Crystal & Symmetry & Case & Theory & Result \\
\hline
TaAg$_{3}$O$_{4}$ & C2/c & Vac$_{\mathrm{O}}^{0}$ center, Wyckoff site 8f, x = 0.14, y = 0.27, z = 0.73, O-rich chemical potential & DFT-r2SCAN & unrelaxed defect formation energy 4.24 eV; change in net magnetisation 0.0 μB \\
Heusler AlMnNi$_{2}$ & - & Vac$_{\mathrm{Ni}}^{0}$ center, Ni-rich chemical potentials & DFT-r2SCAN & unrelaxed defect formation energy 1.21 eV; change in net magnetisation -0.4 μB \\
ZnTi$_{3}$O & Cmcm & Vac$_{\mathrm{Zn}}^{0}$ center, Zn-rich chemical potentials & DFT-r2SCAN & unrelaxed defect formation energy 2.50 eV \\
CuBSeS & Cc & neutral B vacancy, B-rich & DFT-r2SCAN & unrelaxed defect formation energy 1.75 eV \\